Simulation summary

HSE03 predicts that the (101̄0) face of NiCuAl₄ (space group P3̄m1) (9.8 Å film) has a work function of 4.1 eV.
HSE12s gives a (100) slab of Ir₄Al (about 9 Å thick ({310} on the underlying cubic axes), with Co for the outermost Ir) (remark: doubtful) a work function of 4.5 eV.
HSE06 gives the (100) surface of Ti2RuNiGe2 (space group Pmn21) (7.6 Å film) a work function of 4.5 eV.
PBEsol predicts that the (110) face of Sc₂SbTe (space group P4/mmm) (11.6 Å film) has a work function of 3.7 eV.
r2SCAN predicts that the (110) face of Mo₄Cr (space group I4/m) (14.6 Å film) has a work function of 4.0 eV.
HSE06 predicts that the (001) face of NbRh (space group P2/m) (11.3 Å film) has a work function of 4.3 eV.
r2SCAN predicts that the (010) surface of Hf3Mo2Pd (space group Cmmm) (20.6 Å film) has a work function of 4.5 eV.
HISS gives the (010) surface of Ni2Zr2Ge3 (space group Cmcm) (8.5 Å film) a work function of 4.4 eV.
MS1 predicts that the (100) surface of ThRuSi3 (space group I4mm) (4.2 Å film) has a work function of 4.2 eV.
LDA predicts that the (001) face of VIr₂ (space group I4₁/amd) (5.8 Å film) has a work function of 5.4 eV.
HSE06 predicts that the (110) surface of Sc2HfPd3Ge3 (space group Amm2) (5.5 Å film) has a work function of 3.9 eV.
r2SCAN gives the (101) face of VIr₃In₂ (space group P4/mmm) (8.4 Å film) a work function of 4.3 eV.
N12 predicts that the (110) surface of Pb6S5 (space group C2/m) (5.9 Å film) has a work function of 2.7 eV.
HSE06 predicts that the (100) face of BaScAu (space group P4/nmm) (12.0 Å film) has a work function of 2.5 eV.
vdW-DF3-opt2 gives the (112̄0) face of CaZnGe (space group P6̄m2) (4.2 Å film) a work function of 3.6 eV.
LDA gives the (010) surface of Ba2PtPd (space group P21/m) (9.2 Å film) a work function of 3.0 eV.
PBEsol predicts that a (112̄0) slab of NiAuSnSb (about 10 Å thick (on the ordered crystal's own axes), with Pb for the outermost Sn) has a work function of 4.4 eV.
r2SCAN predicts that the (100) surface of Hf2Co2Au (space group P4/mbm) (3.5 Å film) has a work function of 4.0 eV.
r2SCAN gives the (001) face of TaRhP (space group Pnma) (7.1 Å film) a work function of 4.2 eV.
LDA predicts that a (110) film of PdNi4 (about 8 Å thick ({210} on the underlying cubic axes), with Co for the outermost Ni) has a work function of 4.2 eV.
r²SCAN+SOC gives the (112̄0) face of Ba₂MgAu₆Si (space group R3̄m) (10.1 Å film) a work function of 3.9 eV.
vdW-DF3-opt2 predicts that the (101) surface of V4WIr5 (space group P4/mmm) (10.8 Å film) has a work function of 4.7 eV.
PBEsol predicts that the (101̄0) face of Co₂Ga₂Ge (space group P3̄m1) (6.8 Å film) has a work function of 4.6 eV.
HSE06 predicts that the (110) face of Fe₅Pt₂PdNi₂ (space group P4/mmm) (3.7 Å film) has a work function of 4.7 eV.